{"formula": "Sn₅Ba₃", "sg": "Cmcm", "case": "+3% isotropic strain within the (001) plane", "xc": "DFT-r2SCAN", "strain energy Es [meV per atom]": 11.44, "avg. in-plane stress (+ = tension) [GPa]": 1.720}
{"formula": "La2InTe", "sg": "R-3m", "xc": "DFT-HSE06", "N(E) within ~0.2 eV of EF [states/eV per atom]": 0.404, "⟨vF⟩ [10⁵ m/s]": 5.667, "Hill-averaged shear modulus GH [GPa]": 22.61, "E_Hill [GPa]": 58.96, "elastic stiffness constant C11 [GPa]": 77.18, "elastic stiffness constant C12 [GPa]": 25.67}
{"formula": "VNa₂RbO₄", "sg": "I4̄2m", "case": "lattice fixed to that of KNa₂VO₄", "xc": "DFT-r2SCAN", "calculated band gap Eg [eV]": 4.26}
{"formula": "calcium hydride fluoride", "sg": "P4̄3m", "xc": "DFT-HSE06", "absorption edge at α = 10 μm⁻¹ [eV]": 5.061, "reflectivity R(λ = 589 nm) [%]": 5.773, "n(589 nm)": 1.633, "extinction coefficient k at 589 nm": 0.000, "n(193 nm)": 1.948, "extinction coefficient k at 193 nm": 0.483}